DFT results

formula & system & method & As–oxo Wiberg bond index \\
\hline
AsO4³⁻ (aq) & tetrahedral, S = 0 & ωB97M-V/SMD//B3LYP-D4 with no outer waters & 0.92 \\